Te2O2SeS in Pm; MACE-MPA-0+D3(BJ) (machine-learned potential); mixing energy relative to TeOSe and TeOS in the P21/m structure: -4.568 meV per atom